Calculated properties

[DFT-PBE] GaAlN2 in P3m1, neutral vacant Al site (site 2 of 3), 48-atom cell, μi = μi(pure element) (remark: doubtful): formation energy = 8.96 eV
[DFT-r2SCAN] Y2Sc3AlN6 in C2/m, neutral N vacancy (site 1 of 2), 36-atom cell, from the pure elements (remark: doubtful: it includes the strain energy of another functional's geometry): formation energy = 3.61 eV
[DFT-r2SCAN] LaGaSc2O6 in R3, neutral vacant Sc site (site 2 of 2), 40-atom cell, μi = μi(pure element) (remark: doubtful: it includes the strain energy of another functional's geometry): formation energy = 13.75 eV
[SevenNet-0 (machine-learned potential)] InAl2P3 in P3m1, neutral vacant P site (next to 3 Al and 1 In), 24-atom cell, μi = μi(pure element): formation energy = 3.01 eV
[DFT-PBE] SnGe13Si2 in P3m1, neutral vacant Sn site, 64-atom cell, μi = μi(pure element) (remark: doubtful): formation energy = 1.36 eV
[DFT-PBEsol] Ga2AlAs3 in Imm2, neutral Ga on the Al site, 30-atom cell, μi = μi(pure element): formation energy = 0.23 eV
[DFT-PBEsol] In4Al2PSb5 in P3m1, neutral vacant Al site (next to 3 P and 1 Sb), 36-atom cell, μi = μi(pure element) (remark: doubtful): formation energy = 2.04 eV
[DFT-PBEsol] Sb2SSeTe, neutral vacant S site in a sheet, 35-atom cell, μi = μi(pure element): formation energy = 1.40 eV
[DFT-PBEsol] wurtzite aluminum nitride, neutral vacant Al site, in the nitrogen-rich limit, using a cell of 36 atoms: formation energy = 6.58 eV
[SevenNet-0+D3(BJ) (machine-learned potential)] Sb2SSeI2 in Pmn21, neutral Sb on the I site (site 2 of 2), 24-atom cell, μi = μi(pure element): formation energy = 1.86 eV
[MACE-MPA-0+D3(BJ) (machine-learned potential)] CsAgO in I4/mmm, neutral H interstitial defect, 36-atom cell, μi = μi(pure element): formation energy = -0.14 eV
[DFT (LDA)] RhNiAs in P4/nmm, neutral vacant As site, 24-atom cell, μi = μi(pure element) (remark: doubtful: it includes the strain energy of another functional's geometry): formation energy = 4.10 eV
[PET-OMat-S (machine-learned potential)] tin carbide (SnC) in P63mc, neutral vacant C site (site 2 of 2), in the carbon-rich limit, using a cell of 32 atoms: formation energy = 0.19 eV
[DFT-r2SCAN] Mg2Si in Fm-3m, neutral Si vacancy, 24-atom cell, Mg-rich: formation energy = 1.82 eV
[DFT-PBEsol] FeCo6Pt in P4/mmm, neutral Co vacancy (next to 8 Co and 4 Pt), 32-atom cell, from the pure elements: formation energy = 1.47 eV
[DFT (LDA)] BN in Fmm2, neutral N vacancy, 24-atom cell, B-rich (remark: doubtful: it includes the strain energy of another functional's geometry): formation energy = 5.45 eV
[LAK] NbW2SnS8 in P-6m2, neutral vacant S site (site 4 of 4), 36-atom cell, μi = μi(pure element) (remark: doubtful: it includes the strain energy of another functional's geometry): formation energy = -1.16 eV
[DFT-PBE] GeSi5C5Sn in Cm, neutral vacant Si site (site 2 of 5), 36-atom cell, μi = μi(pure element) (remark: doubtful: it includes the strain energy of another functional's geometry): formation energy = 3.56 eV
[SCAN] SnGeSi in P3m1, neutral vacant Sn site (next to 4 Ge), 24-atom cell, μi = μi(pure element) (remark: doubtful: it includes the strain energy of another functional's geometry): formation energy = 2.65 eV
[DFT-PBE] WMoAl10 in P312, neutral vacant Al site (site 5 of 5), 36-atom cell, μi = μi(pure element): formation energy = 1.90 eV
[PBE+D3(BJ)] Ga2SeS in P63mc, neutral Se on the Ga site (next to 1 Ga and 3 Se), in-plane strain: -1.5% biaxial, plane: (0001), cell size: 32 atoms, μi = μi(pure element): formation energy = 2.38 eV
[DFT-PBE] thallium(I) chloride (TlCl) in Fm-3m, neutral native Cl interstitial, in the chlorine-rich limit, using a cell of 32 atoms: formation energy = 0.82 eV
[DFT-PBEsol] SiGe in Imm2, neutral Li interstitial defect, Si-rich chemical potentials, 32 atoms per supercell, biaxial ε∥ = -1.2% in (110) (remark: doubtful: it includes the strain energy of another functional's geometry): formation energy = 0.22 eV
[rev-vdW-DF2] TaWSe4 in P-6m2, neutral vacant Se site (next to 3 W), 24-atom cell, μi = μi(pure element): formation energy = 3.45 eV